{"compound": "amorphous 75.8SiO₂·18B₂O₃·6.2Na₂O", "method": "DFT (r2SCAN)", "remark": "a learned potential made the glass", "static dielectric constant": 4.44}
{"compound": "amorphous 83.8HfO₂·11.5SiO₂·4.7Al₂O₃", "method": "DFT (r2SCAN)", "remark": "a learned potential made the glass", "static dielectric constant": 15.6}
{"compound": "amorphous Hf49Zr31Y11Si9 oxide", "method": "DFT (r2SCAN)", "remark": "a learned potential made the glass", "static dielectric constant": 18.1}
{"compound": "amorphous Hf71Al19Sr10 oxide", "method": "DFT (r2SCAN)", "remark": "a learned potential made the glass", "static dielectric constant": 16.7}
{"compound": "a-Si₀.₇₅Sr₀.₂₅O₁.₂₉₅N₀.₃₀₄", "method": "DFT (r2SCAN)", "remark": "a learned potential made the glass", "static dielectric constant": 7.51}
{"compound": "amorphous 51.3HfO₂·46.2TiO₂·2.6La₂O₃", "method": "DFT (r2SCAN)", "remark": "a learned potential made the glass", "static dielectric constant": 23.6}
{"compound": "amorphous 20.5Ta₂O₅·36.1GeO₂·31.3TiO₂·12ZrO₂", "method": "DFT (r2SCAN)", "remark": "a learned potential made the glass", "static dielectric constant": 14.5}
{"compound": "a-Si₀.₇₆B₀.₂₄O₁.₅₆₁N₀.₂₁₃", "method": "DFT (r2SCAN)", "remark": "a learned potential made the glass", "static dielectric constant": 3.90}
{"compound": "amorphous 37.2ZnO·34.6SnO₂·15.4In₂O₃·12.8Ga₂O₃", "method": "DFT (r2SCAN)", "remark": "a learned potential made the glass", "static dielectric constant": 14.7}
{"compound": "amorphous 61.3Ga₂O₃·38.7ZnO", "method": "DFT (r2SCAN)", "remark": "a learned potential made the glass", "static dielectric constant": 11.3}
{"compound": "amorphous 62.4SiO₂·31.7MgO·3.2Y₂O₃·2.6B₂O₃", "method": "DFT (r2SCAN)", "remark": "a learned potential made the glass", "static dielectric constant": 6.70}
{"compound": "a-Si₄₆C₂₄H₃₀ (mass density 1.954 g cm⁻³)", "method": "DFT (r2SCAN)", "remark": "a learned potential made the glass", "static dielectric constant": 9.14}
{"compound": "amorphous 75TiO₂·25La₂O₃", "method": "DFT (r2SCAN)", "remark": "a learned potential made the glass", "static dielectric constant": 25.5}
{"compound": "amorphous 37.8In₂O₃·30.3Ga₂O₃·31.9SnO₂", "method": "DFT (r2SCAN)", "remark": "a learned potential made the glass", "static dielectric constant": 14.5}
{"compound": "amorphous 66.7Ta₂O₅·21.7TiO₂·11.7SiO₂", "method": "DFT (r2SCAN)", "remark": "a learned potential made the glass", "static dielectric constant": 17.7}
{"compound": "amorphous Sn80In12W8 oxide", "method": "DFT (r2SCAN)", "remark": "a learned potential made the glass", "static dielectric constant": 15.0}
{"compound": "amorphous Si0.42Al0.23Mg0.23Sr0.12OxNy (N/(N+O) = 0.44)", "method": "DFT (r2SCAN)", "remark": "a learned potential made the glass", "static dielectric constant": 9.33}
{"compound": "amorphous Zr64Hf16Al12Si8 oxynitride with 45% N", "method": "DFT (r2SCAN)", "remark": "a learned potential made the glass", "static dielectric constant": 24.8}
{"compound": "amorphous Al82Hf18 oxynitride with 48% N", "method": "DFT (r2SCAN)", "remark": "a learned potential made the glass", "static dielectric constant": 11.2}
{"compound": "amorphous 58.7Ta₂O₅·41.3SiO₂", "method": "DFT (r2SCAN)", "remark": "a learned potential made the glass", "static dielectric constant": 11.8}
{"compound": "amorphous 55GeO₂·45BaO", "method": "DFT (r2SCAN)", "remark": "a learned potential made the glass", "static dielectric constant": 11.3}
{"compound": "a-Ge₄₀Sb₁₆Se₂₁S₂₃", "method": "DFT (r2SCAN)", "remark": "a learned potential made the glass", "static dielectric constant": 20.7}
{"compound": "a-Si₀.₇₇Y₀.₁₈B₀.₀₅O₀.₈₈₄N₀.₆₆₇", "method": "DFT (r2SCAN)", "remark": "a learned potential made the glass", "static dielectric constant": 7.99}
{"compound": "amorphous 87.2HfO₂·6.4La₂O₃·6.4SiO₂", "method": "DFT (r2SCAN)", "remark": "a learned potential made the glass", "static dielectric constant": 19.1}